When a Bi-on-Se substitution (site 3 of 7) in Mo₃Se₇TeTi (P1) (1 in 14) is calculated with HSE06+D3(BJ), the density of states within about 0.4 eV of the Fermi level is 0.301 states/eV per atom.
When a Cl-on-Se substitution (site 4 of 4) in S₄Se₄TaW₃ (Cm) (1 in 8) is calculated with HSE06+D3(BJ) (remark: doubtful: it includes the strain energy of another functional's geometry), the substitution energy is -0.9 eV.
We ran HSE06 hybrid DFT on a neutral Se monovacancy (site 2 of 5) in Hg₂Se₅Zn₃ (Cm) (30-atom cell, from the pure elements) and found that its defect formation energy is 1.8 eV.
When the (100) facet of GeSc₂Te₄ (I-4m2) (8.7 Å film) is calculated with HSE06 hybrid DFT, the computed smallest direct gap is 0.975 eV.